Calculated properties

orthorhombic magnesium rhodium telluride (Mg<sub>5</sub>Rh<sub>6</sub>Te) in No. 65 was studied in r2SCAN, where its enthalpy of formation equals -0.6 eV atom⁻¹.